First-principles data

(10-11)-oriented Cs3Cr2Br9 surface (P63/mmc, No. 194), Br termination above Cs, from the bulk band edges
functional: HSE06
ionization energy: 6.61 eV

AgCuAl2S4 (I-42m), (001) surface, ending in Cu (out of AgCu) over 2 S, from the bulk band edges
functional: r2SCAN
ionization energy: 5.06 eV